DFT results

| compound | symmetry | case | functional | remark | result |
|---|---|---|---|---|---|
| CH3C(CH2)CH3* → CH3C(CH2)CH2* + H* on Ru(10-15) | - | - | rev-vdW-DF2 | - | C-H distance in the transition state (breaking bond) 1.40 Å; magnitude of the transition state's imaginary frequency (rigid slab) 660 cm-1; net Bader charge on the adsorbate in the transition state -0.21 e; zero-point correction to the forward barrier -0.11 eV |
| the gas-phase dissociative electron attachment e⁻ + Pt(MeCp)Me2 → Pt(MeCp)Me⁻ (rearranged) + CH3 | - | - | ωB97M-V//ωB97X-D3(BJ) | not checked against measurements | thermochemical threshold energy at 0 K 1.09 eV |
| gas-phase ion-pair formation e⁻ + InMe2(SiMe3) → InMe(SiMe3)⁺ + CH3⁻ + e⁻ | - | - | ωB97M-V//ωB97X-D3(BJ) | not checked against measurements | thermochemical threshold energy at 0 K 7.98 eV |
| a-InGaZnO (In:Ga:Zn = 5:1:3) | - | O atom (neighbours Ga at 1.86 Å (which has 4 O), Zn at 1.90 Å (4 O), Zn at 1.94 Å (4 O)), defect-free, quenched sample 2, 1 eV broadening, energy scale calibrated to ZnO's measured peak | r2SCAN with a full core hole | not checked against measurements; a learned potential made the glass | peak cross-section of the O K-edge absorption (1st of 3 peaks) 1.05 Mb; peak cross-section of the O K-edge absorption (2nd of 3 peaks) 0.97 Mb; peak cross-section of the O K-edge absorption (3rd of 3 peaks) 0.41 Mb |
| wurtzite CoO(0001) with 5.7 bridging OH per nm² (a model of cobalt's native oxide) | - | reaction [C4H9S]* + MoCl5 → Cl* + [C4H9S]MoCl4 at a full inhibitor layer of butanethiol (bound by BuSH + OH* → C4H9S* + H2O; 5.7 per nm²), less one molecule per cell,, 1.40 nm² cell | r2SCAN+rVV10 | not checked against measurements; from a constrained structure, not a true saddle; its electronic state is in doubt; the top may be a constrained point on the way into the layer | transition-state energy (relative to the separated reactants) -0.04 eV |
| 3-atom Ta cluster on bare β-Mo2N(001) | - | - | DFT-PBEsol | the same calculation in r2SCAN+rVV10 missed its lab check; reactions weren't searched for, so a lower one may exist | energy of a form that breaks surface bonds, relative to the lowest intact form -0.96 eV |
| a free-standing (010) film of 8 cation layers cut from monoclinic (P21/c) ZrO2 | - | bare | r2SCAN+rVV10 | not checked against measurements | spacing between cation layers 1 and 2 (counted from the surface, mean of both faces) 2.411 Å; spacing between cation layers 2 and 3 (counted from the surface, mean of both faces) 2.660 Å; spacing between cation layers 3 and 4 (counted from the surface, mean of both faces) 2.605 Å; spacing between cation layers 4 and 5 (counted from the surface, mean of both faces) 2.628 Å |
| Mo on W's site beside an adatom of H in free-standing monolayer 2H-WSe2 | - | - | rev-vdW-DF2 | - | most stable charge with Fermi level in mid gap 0.00 e |
| a-InGaZnO (In:Ga:Zn = 3:1:1) | - | In atom (bonded to 5 O; 2.24 Å from the defect) at an O vacancy (charge +2; the missing O was bonded to 2 In and 2 Zn; nearest metals In at 2.2 Å, In at 2.3 Å, Zn at 2.4 Å, Zn at 2.8 Å and Zn at 3.0 Å) | HSE06 on r2SCAN geometries | such values missed their lab check, which had only other elements; a learned potential made the glass; the sign means little, as η is near 1 | quadrupole coupling C_Q of ¹¹⁵In -408 MHz |
| reaction of adsorbed MoCl4 with adsorbed AlH3 to form adsorbed AlH3Cl and MoCl3 on Mo(110) | - | - | r2SCAN+rVV10//rev-vdW-DF2 | this method puts whole depositions too far uphill; a bond is so stretched that an adsorbate may be little more than its pieces | reaction energy (each species adsorbed separately) 0.74 eV |
| baddeleyite-type hafnium(IV) oxide | - | N_O-Li_i, in its lowest form at each charge | DFT-HSE06 | the pair may not be bound; not checked against measurements | change in formation energy at a hydrostatic volume change of -1.5% (charge +2, Fermi level at the valence band top) 108 meV; change in formation energy at a hydrostatic volume change of +1.5% (charge +2, Fermi level at the valence band top) -126 meV; change in formation energy at -2% biaxial strain in the (001) plane (charge +2, Fermi level at the valence band top) 13 meV; change in formation energy at -1% strain under uniaxial stress along [100] (charge +2, Fermi level at the valence band top) -12 meV; change in formation energy at +1% strain under uniaxial stress along [100] (charge +2, Fermi level at the valence band top) 8 meV |
| aqueous SiF3-Si(SiH3)3 | - | before any attack on the bond shown by the dash | B3LYP-D4/C-PCM | - | Si-Si distance (bond to the leaving group) 2.315 Å |
| cleavage of the ZrBr2–Cl bond in gas-phase ZrClBr2 | - | - | CCSD(T)//ωB97X-D3(BJ) | not checked against measurements | bond dissociation energy at 0 K 5.25 eV |
| NbNiAs2 | Pnma | r2SCAN structure, axes b < a < c | r2SCAN + Boltzmann transport with a constant relaxation time | this method missed its lab check on Hall coefficients for a constant mean free path | ordinary weak-field Hall coefficient at 295 K (negative if electron-like) (field along a) 8.21 ×10⁻¹⁰ m³/C; ordinary weak-field Hall coefficient at 295 K (negative if electron-like) (field along b) 2.08 ×10⁻¹⁰ m³/C; ordinary weak-field Hall coefficient at 295 K (negative if electron-like) (field along c) -0.526 ×10⁻¹⁰ m³/C; ordinary weak-field Hall coefficient at 295 K (negative if electron-like) (averaged over directions) 3.26 ×10⁻¹⁰ m³/C |
| the reaction CH3CH(CH3)NC(CH3)N* → CH3C(CH3)NC(CH3)N* + H* on Cu(111) | - | - | harmonic transition-state theory on rev-vdW-DF2 | this method missed its lab check on barriers | log10 of the forward rate constant in s⁻¹ (200 °C) 4.8; log10 of the forward rate constant in s⁻¹ (300 °C) 6.3; log10 of the forward rate constant in s⁻¹ (400 °C) 7.4; log10 of the backward rate constant in s⁻¹ (300 °C, per site at unit coverages) 7.6 |
| amorphous SiO2 with 4.1×10¹⁴ OH/cm² | - | (cyclopentadienyl)indium adsorbed, 1.45 nm² cell | optB88-vdW//r2SCAN+rVV10 | not checked against measurements; one patch of a glass that a learned potential made; the reference surface relaxed to a lower form; the slab has a lower form | molecular adsorption energy (negative if bound) -1.02 eV |
| gas-phase reaction Si(CH3)3(N(CH3)2) + Si(CH3)(OSiH3)3 → Si(CH3)4 + Si(OSiH3)3(N(CH3)2) | - | second reactant: a molecular model of a methyl; surface modeled: a low-k organosilicate | ωB97M-V//ωB97X-D3(BJ) | not checked against measurements | activation enthalpy at 298 K (from separated reactants, singlet path) 214.6 kJ/mol |
| interstitial F in amorphous In-Zn oxide (In:Zn = 5:1) | - | Fermi level at the conduction band minimum, against ½F2 | DFT-HSE06 | a learned potential made the glass; not checked against measurements | standard deviation over sites of the formation energy (charge -1) 0.28 eV |
| amorphous TiO2 with 4.1 OH per nm², carrying the product of O-H* + MoO2Cl2 → O-MoO2Cl* + HCl | - | reaction MoO2Cl* + H2 → MoHOCl(OH)*, 1.46 nm² cell | r2SCAN+rVV10 | not checked against measurements; one patch of a glass that a learned potential made; the precursor's own reaction is doubtful | activation barrier (from the adsorbed state) 1.47 eV; transition-state energy (relative to the separated reactants) 1.42 eV; reaction energy (from the separated reactants to the adsorbed products) 0.04 eV |
| a-InGaZnO (In:Ga:Zn = 1:3:6) | - | Ga atom (neighbours O at 1.81, 1.85, 1.90 and 1.92 Å; nearest metal In at 2.91 Å; 2.73 Å from the defect) at interstitial H (charge 0; as H on metal; nearest metals Zn at 1.8 Å, Zn at 2.4 Å, Ga at 2.7 Å, Ga at 2.8 Å and In at 3.3 Å) | DFT-r2SCAN | a learned potential made the glass; the structure isn't a minimum in HSE06; this form is never the stable one in HSE06 | net s spin on the atom (in its PAW sphere) -0.001 electrons; net p spin on the atom (in its PAW sphere) -0.002 electrons; net d spin on the atom (in its PAW sphere) 0.000 electrons |
| gaseous Si(NMe2)(OH) | - | name: (dimethylamido)(hydroxo)silicon | ωB97X-D3(BJ) | - | zero-point energy 2.671 eV |
| reaction [Cu(H2O)4]⁺ + Br⁻ ⇌ [CuBr(H2O)3] + H2O in aqueous solution | - | - | PBE0-D3(BJ)/SMD//B3LYP-D4 with no outer waters | the same calculation in ωB97M-V/SMD missed its lab check; the method's mean absolute error on like measurements is 8.8 log units | log10 of the binding constant at 25 °C 10.6 |
| CH3NCH2 adsorbed on Al-terminated Al3Ti(110) | - | - | optB88-vdW//rev-vdW-DF2 | the same calculation in rev-vdW-DF2 missed its lab check | adsorption energy (negative if bound) -1.43 eV; formation energy (against CH4(g), NH3(g) and H2(g)) 1.62 eV |
| perovskite phase of SrTiO3 | - | (110) film clamped to the lattice of SrRuO3, space group Cc, pseudocubic axes a ≤ b | DFT (LDA) | not checked against measurements; functionals disagree on how polar it is; the cell is polar, so this may be a frozen ferroelectric's response; omits the quantum motion that keeps real SrTiO3 non-polar | ionic polarization from formal charges 2.9 μC/cm² |